When non-polar orthorhombic (Pbcn) HfO2 with Zr on 50% of the cation sites, with the dopants filling adjacent cation planes in turn, normal to the polar phase's c axis (stress-free, Hf16Zr16O64 cell) is calculated with r²SCAN+rVV10, the average Bader charge of Zr is 2.70 e, the average Bader charge of Hf is 2.74 e and the average Bader charge of O is -1.36 e.

When gaseous MoCl(PMe3) (name: chloro(trimethylphosphine)molybdenum) is calculated with B2GP-PLYP-D3(BJ)//ωB97X-D3(BJ) (remark: not checked against measurements; spin-contaminated; an electronic state is unsure), the vertical electron affinity is 0.12 eV, the adiabatic electron affinity EA_ad is 0.16 eV and the VDE of the anion is 0.21 eV.

We ran BEEF-vdW on rescaled rev-vdW-DF2 geometries on S_Ta in TaSi₂(10-12) (Si-terminated, site depth 1.2 Å) (S relaxes off the site) (remark: the same calculation in rev-vdW-DF2 missed its lab check on pure metals; metastable, as the impurity lies lower away from the site) and found that its reaction energy for substituting S for Ta, consuming H₂S(g) and releasing H₂(g) and Ta(s) is 1.49 eV and its segregation energy relative to the equivalent site 4.2 Å below the surface (negative if this site is favored) is -2.80 eV.

We ran DFT (r2SCAN) on an In atom (with a share of the trapped electrons; neighbours O at 2.11, 2.20 and 2.37 Å; nearest metal Zn at 2.81 Å; 2.67 Å from the defect) at an O vacancy holding one H (charge -1; as H on metal; the missing O was bonded to 1 In, 1 Ga and 1 Zn; nearest metals Zn at 1.6 Å, Ga at 2.1 Å, In at 2.7 Å, In at 3.6 Å and In at 3.7 Å) in amorphous InGaZnO4 of low density (5.24 g/cm³) (remark: such values missed their lab check, which had only other elements; a learned potential made the glass; metals trap two of the electrons, and in HSE06 such forms are almost never as stable as charge +1; includes a lasting rearrangement of the glass) and found that its C_Q (e²qQ/h) of ¹¹⁵In is -336 MHz and its quadrupolar asymmetry parameter ηQ is 0.68.